DFT-HSE06 gives Cu3 Mo1 Ni3 Ru1 (space group Amm2, No. 38) (remark: doubtful: it includes the strain energy of another functional's geometry) a ΔHf of 0.18 eV per atom.